Calculated properties

the (100) In$_{3}$GaAs$_{2}$Sb$_{2}$ surface (#12) (film thickness 20.1 Å) was studied in LDA, where its work function equals 4.37 eV.

the (110) PdZn$_{8}$ surface (#139) (film thickness 11.5 Å) was studied in r2SCAN, where its work function equals 4.39 eV.

The (001) surface of YZr5Zn6 (Immm) (21.2 Å film) was studied in HISS, where its work function equals 4.24 eV.

the (101) Nb$_{5}$AlSn$_{2}$ surface (#140) (film thickness 9.2 Å) was studied in PBEsol, where its work function equals 4.14 eV.

the (010) NbFeGe surface (#62) (film thickness 5.7 Å) was studied in r2SCAN+rVV10 (remark: doubtful: the cells may be in different spin or electronic states, so their differences needn't come from the stated change), where its work function equals 4.42 eV.

Within LDA, the (10$\bar{1}$0) Y$_{3}$AsS$_{2}$ surface (#164) (film thickness 3.4 Å) (remark: doubtful) is found to have a work function of 4.50 eV.

the (11$\bar{2}$0) Nb$_{4}$InC$_{2}$Se surface (#187) (film thickness 8.1 Å) was studied in HSE06, where its work function equals 3.86 eV.

the (111) Pt$_{3}$O$_{4}$ surface (#223) (film thickness 8.1 Å) was studied in SOGGA, where its work function equals 5.39 eV.

the (100) Hf$_{2}$PdSi$_{2}$ surface (#12) (film thickness 13.4 Å) was studied in PBEsol, where its work function equals 4.23 eV.

Within PBEsol, the (100) surface of BaMgAg (P4/nmm) (4.7 Å film) is found to have a work function of 2.30 eV.

Within HSE06, a (110) film of CoPt$_{5}$ (~8 Å slab cut parallel to {100} of the cubic parent structure, with Ir occupying the outermost Co sites) (remark: doubtful) is found to have a work function of 5.56 eV.

the (110) MgHf$_{2}$In$_{3}$ surface (#123) (film thickness 4.4 Å) was studied in PBEsol, where its work function equals 4.01 eV.

Within r2SCAN+D3(BJ)+SOC, the (10$\bar{1}$0) WPt$_{3}$ surface (#194) (film thickness 9.5 Å) is found to have a work function of 5.39 eV.

the (100) NbNi$_{2}$Al$_{5}$ surface (#139) (film thickness 7.9 Å) was studied in EV93, where its work function equals 4.03 eV.

Within r2SCAN+SOC, the (110) surface of HfZr2TiN4 (P4mm) (4.5 Å film) is found to have a work function of 2.65 eV.

Within HSE06, a (110) film of SrCaAuAg (about 8 Å thick) is found to have a work function of 2.65 eV.